DFT results

When the (02-21) surface plane of Sc4AgZn3 in R-3m is calculated with DFT (r2SCAN), the work function is 3.39 eV.
We ran DFT-PBEsol on the (011) surface plane of Hf3InN in Cmcm and found that its work function is 3.83 eV.